Calculated properties

AlIn3N2PAs (P1), -3% [001] uniaxial strain
functional: PET-MAD-S 1.6 (machine-learned potential)
volume: 18.7 Å³/atom

WGe5C6 (C222)
functional: DFT (LDA)
remark: doubtful: it includes the strain energy of another functional's geometry
formation energy: 0.63 eV/atom